Computed values

Calculations on a C vacancy near the interface of SiO2 on 4H-SiC(11-20) (3.8 Å into the 4H-SiC from interface 1, at a site bonded to 4 Si) with DFT (r2SCAN) (remark: one site in one model; a metastable level in HSE06; the same calculation in HSE06 missed its lab check) yield a thermodynamic transition level ε(0/-1) relative to the 4H-SiC valence band maximum of 2.36 eV and a thermodynamic transition level ε(-1/-2) relative to the 4H-SiC valence band maximum of 2.43 eV.